Compound & Symmetry & System & Method & Remark & Result \\
\hline
Ag-In-Au compound Ag$_{12}$In$_3$Au & Fmm2, #42 & - & DFT-r2SCAN & - & electronic density of states near the Fermi level (within about 0.4 eV) 0.277 states/eV per atom; mixing energy relative to Ag$_3$In and Ag$_3$Au in the Pmmn structure 0.009 meV atom⁻¹ \\
ordered Hf$_{1.5}$Zr$_{0.5}$CrMn$_3$ & R3m, #160 & - & PBEsol+DMFT & - & calculated bandgap energy 0.00 eV \\
magnesium carbodiimide & R$\bar{3}$m, #166 & - & DFT-PBEsol & - & cell volume per atom 10.9 A^3/atom \\
RuLaBa2O6 & P-1 & - & DFT-HSE06 & not the ground state & calculated maximum bandgap in the neighbourhood of the Fermi energy 2.205 eV; calculated occupied-unoccupied gap 2.205 eV \\
Zr6AlC4 & P21/m & Pb substituting for Al, 1 in 4 & DFT-r2SCAN & - & electronic density of states near the Fermi level (within about 0.4 eV) 0.327 states/eV per atom \\
strontium tellurate & Pbcn, #60 & - & DFT (LDA) & - & calculated bandgap energy 2.55 eV \\
F$_3$HLi$_4$ & Pm$\bar{3}$m, #221 & neutral $\mathrm{V_{F}}$, calculated in a cell of 32 atoms & DFT-HSE06 & - & calculated maximum bandgap in the neighbourhood of the Fermi energy 3.740 eV; calculated occupied-unoccupied gap 2.138 eV; net spin magnetic moment per cell 1 Bohr magnetons; largest local magnetic moment (spin contribution) 0.016 Bohr magnetons \\
ZrNbMn4 & P-3m1 & (10-10) surface, 12.5 Å film & TASK & - & net magnetization 1.87 Bohr magnetons per atom \\
Cd$_4$Hg$_2$Se$_5$Te & Cm, #8 & - & Stillinger-Weber (force field) & - & VRH shear modulus G 24.85 GPa; Hill-averaged Young's modulus 64.09 GPa; highest Γ-point phonon frequency of the simulation cell 249.8 1/cm; polycrystalline Poisson's ratio ν (Hill average) 0.289; longitudinal sound speed in the polycrystalline material 3.561 km s⁻¹; polycrystalline transverse sound velocity 1.938 km s⁻¹ \\
Mg-Au-Bi compound Mg$_2$Au$_3$Bi & P4/mmm, #123 & - & DFT-HSE06 & - & electronic density of states near the Fermi level (within about 0.2 eV) 0.321 states/eV per atom \\
Ti-Cu-Al compound TiCu$_7$Al$_5$ & C2, #5 & $\mathrm{Zn_{Al}}$ (next to 6 Cu), 1/10 substitution & DFT (LDA) & - & electronic density of states near the Fermi level (within about 0.4 eV) 0.391 states/eV per atom \\
Y-Rh-Bi compound YRhBi$_2$ & P4/nmm, #129 & (100) slab, film 11.3 angstroms in thickness & r²SCAN+SOC & - & calculated bandgap energy 0.00 eV \\